Computed values

Compound; Case; Theory; Remark; Result
amorphous GaZnO_x (Ga/Zn = 2/1); Zn atom (bonded to 4 O at 1.88 to 2.22 Å), defect-free, melt-quenched sample 7; HSE06 on r2SCAN geometries; "such values missed their lab check; a learned potential made the glass"; ⁶⁷Zn quadrupole coupling constant (C_Q) -31.5 MHz
amorphous In-Ga-Zn-O (In:Ga:Zn = 2:1:2); Zn atom (bonded to 5 O at 1.95 to 2.32 Å), defect-free, melt-quenched sample 7; HSE06 on r2SCAN geometries; "such values missed their lab check; a learned potential made the glass"; ⁶⁷Zn quadrupole coupling constant (C_Q) -11.2 MHz
amorphous GaZnO_x (Ga/Zn = 1/5); Zn atom (bonded to 4 O at 1.89 to 2.05 Å), defect-free, melt-quenched sample 3; DFT-r2SCAN; "such values missed their lab check; a learned potential made the glass"; "⁶⁷Zn quadrupole coupling constant (C_Q) -16.3 MHz; asymmetry parameter η of the electric field gradient tensor 0.80"
amorphous InZnO_x (In/Zn = 1/5); "Zn atom (bonded to 4 O; 3.78 Å from the defect) at an O vacancy with one H 2.6 Å away (charge +1; as H on metal; the missing O was bonded to 1 In and 3 Zn; the metals nearest to the vacant site are Zn at 2.4 Å, Zn at 2.6 Å, Zn at 2.7 Å, In at 2.9 Å and Zn at 3.1 Å)"; DFT-r2SCAN; "such values missed their lab check; a learned potential made the glass; includes a lasting rearrangement of the glass; the sign means little, as η is near 1"; "⁶⁷Zn quadrupole coupling constant (C_Q) -26.0 MHz; asymmetry parameter η of the electric field gradient tensor 0.97"
amorphous In-Ga-Zn-O (In:Ga:Zn = 1:3:6); "Zn atom (bonded to 4 O; 2.98 Å from the defect) (the lower in coupling of 2 such) at interstitial H (charge -1; as H on metal; nearest metals In at 1.8 Å, Zn at 1.9 Å, Zn at 2.5 Å, Zn at 3.0 Å and Zn at 3.0 Å)"; LAK on r2SCAN geometries; "such values missed their lab check; a learned potential made the glass; usually not the lowest form at this charge"; ⁶⁷Zn quadrupole coupling constant (C_Q) -18.6 MHz
amorphous InZnO_x (In/Zn = 1/3); "Zn atom (bonded to 4 O; 3.37 Å from the defect) at two interstitial H from a split H2 (charge 0; as one H on metal and a hydroxyl; the metals nearest to either H are Zn at 1.6 Å, Zn at 1.7 Å, Zn at 2.5 Å, Zn at 2.5 Å and In at 2.7 Å)"; DFT-r2SCAN; "such values missed their lab check; a learned potential made the glass; includes a lasting rearrangement of the glass"; "⁶⁷Zn quadrupole coupling constant (C_Q) 17.8 MHz; asymmetry parameter η of the electric field gradient tensor 0.74"
amorphous GaZnO_x (Ga/Zn = 1/1); Zn atom (bonded to 4 O at 1.92 to 2.02 Å) (the higher in coupling of 2 such), defect-free, melt-quenched sample 4; HSE06 on r2SCAN geometries; "such values missed their lab check; a learned potential made the glass; the sign means little, as η is near 1"; ⁶⁷Zn quadrupole coupling constant (C_Q) 15.2 MHz
amorphous In-Ga-Zn-O (In:Ga:Zn = 2:1:3); "Zn atom (bonded to 5 O; 3.61 Å from the defect) at interstitial H (charge +1; as a hydroxyl; nearest metals Zn at 2.4 Å, Zn at 2.4 Å, In at 2.5 Å, In at 2.6 Å and In at 2.7 Å)"; LAK on r2SCAN geometries; "such values missed their lab check; a learned potential made the glass"; ⁶⁷Zn quadrupole coupling constant (C_Q) -9.8 MHz
amorphous In-Zn oxide (In:Zn = 1:2); Zn atom (bonded to 3 O at 1.89 to 1.91 Å), defect-free, quenched sample 4; HSE06 on r2SCAN geometries; "such values missed their lab check; a learned potential made the glass"; ⁶⁷Zn quadrupole coupling constant (C_Q) 52.9 MHz
amorphous GaZnO_x (Ga/Zn = 5/1); "Zn atom (bonded to 4 O and 1 H; to 4 O without the defect; 1.74 Å from the defect) at an O vacancy holding two H (charge 0; as two H on metals; the missing O was bonded to 3 Ga; nearest metals Ga at 1.8 Å, Ga at 2.1 Å, Ga at 2.2 Å, Ga at 3.1 Å and Zn at 3.4 Å)"; DFT-r2SCAN; "such values missed their lab check; a learned potential made the glass"; "⁶⁷Zn quadrupole coupling constant (C_Q) 17.8 MHz; asymmetry parameter η of the electric field gradient tensor 0.35"
amorphous GaZnO_x (Ga/Zn = 1/2); "Zn atom (bonded to 3 O; to 4 O without the defect; 2.20 Å from the defect) at an O vacancy (charge 0; the missing O was bonded to 1 Ga and 2 Zn; nearest metals Zn at 1.3 Å, Ga at 1.6 Å, Zn at 2.2 Å, Zn at 3.4 Å and Ga at 3.4 Å)"; LAK on r2SCAN geometries; "such values missed their lab check; a learned potential made the glass"; ⁶⁷Zn quadrupole coupling constant (C_Q) 46.0 MHz
amorphous In-Ga-Zn-O (In:Ga:Zn = 3:1:1); Zn atom (bonded to 5 O at 1.98 to 2.17 Å), defect-free, melt-quenched sample 7; HSE06 on r2SCAN geometries; "such values missed their lab check; a learned potential made the glass"; ⁶⁷Zn quadrupole coupling constant (C_Q) 23.4 MHz
amorphous In-Ga-Zn-O (In:Ga:Zn = 1:4:1); Zn atom (bonded to 5 O at 1.99 to 2.17 Å), defect-free, melt-quenched sample 7; HSE06 on r2SCAN geometries; "such values missed their lab check; a learned potential made the glass; the sign means little, as η is near 1"; ⁶⁷Zn quadrupole coupling constant (C_Q) -8.9 MHz
amorphous In-Ga-Zn-O (In:Ga:Zn = 1:1:4); "Zn atom (with a share of the trapped electrons; neighbours O at 1.98, 2.04 and 2.07 Å; nearest metal Zn at 2.60 Å; 1.57 Å from the defect) at an O vacancy (charge 0; the missing O was bonded to 4 Zn; nearest metals Zn at 1.6 Å, Zn at 1.9 Å, Zn at 1.9 Å, Zn at 3.0 Å and In at 3.6 Å)"; DFT-r2SCAN; "such values missed their lab check; a learned potential made the glass"; "⁶⁷Zn quadrupole coupling constant (C_Q) 13.9 MHz; asymmetry parameter η of the electric field gradient tensor 0.76"
low-density a-InGaZnO4 model with ρ = 5.53 g·cm⁻³; "Zn atom (bonded to 4 O; 2.32 Å from the defect) at two interstitial H from a split H2 (charge 0; as one H on metal and a hydroxyl; the metals nearest to either H are Zn at 1.7 Å, Zn at 1.7 Å, Zn at 2.3 Å, Ga at 2.4 Å and Ga at 2.6 Å)"; HSE06 on r2SCAN geometries; "such values missed their lab check; a learned potential made the glass"; ⁶⁷Zn quadrupole coupling constant (C_Q) -30.2 MHz